DFT results

We ran r2SCAN+U on Ba2Fe6O11 [Pnnm] and found that its ΔHf is -2.04 eV atom⁻¹.
We ran r2SCAN+rVV10 on ThBe2 [P6/mmm] and found that its theoretical density is 7.76 g/cm^3, its decomposition energy ΔEd (compound minus competing phases) is 250 meV atom⁻¹, its cohesive energy of the solid is 4.58 eV atom⁻¹ and its density of states at the Fermi level is 0.92 per eV per atom.
We ran r2SCAN+U on a (211)-oriented MgGaVO4 surface [P4_122] (remark: may be polar) and found that its surface energy σ is 1.72 J m⁻².
We ran r²SCAN on boron in an interstitial position (B_i) in CsC2N5 [C2/c] and found that its volume change on inserting one B atom is 30.8 Å3 and its net cell magnetic moment change ΔM for one added B atom is 1 μB.
When Zn3BeSe4 [P-43m] is calculated with HSE06+D3, the computed min. direct gap is 3.15 eV, the computed Eg^SOC is 3.01 eV, the theoretical density is 5.25 g/cm^3 and the decomposition energy ΔEd (compound minus competing phases) is 20 meV atom⁻¹.
We ran r²SCAN on Ba2MgO3 [C2/c] and found that its computed min. direct gap is 4.11 eV.
When SrPtIn6 [P-6m2] is calculated with r2SCAN+rVV10, the V/N is 27.4 A^3/atom.
We ran r²SCAN on Ca5Nb4O15 [P-3c1] and found that its modulus of elasticity in shear is 68 GPa and its Young's modulus E is 177 GPa.
We ran r2SCAN+rVV10 on Cd2SnGeP4 [I-4] and found that its theoretical density is 4.73 g/cm^3, its decomposition energy ΔEd (compound minus competing phases) is 4 meV atom⁻¹ and its cohesive energy of the solid is 3.20 eV atom⁻¹.
We ran r²SCAN on a (110)-oriented γ-TiCu surface (slab: large) and found that its adsorption energy E_ads of Cl at the r2SCAN level is -2.515 eV.
We ran r²SCAN on Ca4GeN4 [P2_1/c] and found that its modulus of elasticity in shear is 53 GPa and its Young's modulus E is 134 GPa.
We ran r²SCAN on CaNi7O12 [Im-3] and found that its theoretical density is 5.93 g/cm^3, its decomposition energy ΔEd (compound minus competing phases) is 42 meV atom⁻¹, its cohesive energy of the solid is 4.69 eV atom⁻¹ and its density of states at the Fermi level is 0.13 per eV per atom.
When Zr4GaC2 [P6_3/mmc] is calculated with r²SCAN, the V/N is 17.1 A^3/atom.
When a (001)-oriented Ni4SnGe3 surface [P2_1/m] is calculated with r²SCAN, the r2SCAN-calculated energy of nondissociative adsorption of H2O is -0.50 eV.
When Zr2PbN [P6_3/mmc] is calculated with r2SCAN+rVV10, the elongation of the equilibrium crystal shape is 1.07, the flatness of the Wulff construction is 1, the Wulff-averaged surface energy is 1.53 J m⁻², the ΔEf (5 nm particle) is -0.949 eV atom⁻¹ and the Wulff crystal sphericity is 0.96.
We ran the study of a defect (r2SCAN+rVV10, along one configuration coordinate) on Pb on Bi's site in Sr4Bi2O [I4mm] and found that its defect electron-phonon coupling strength (Huang-Rhys S) is 10.9 and its room-temperature linewidth of the acceptor emission band is 0.27 eV.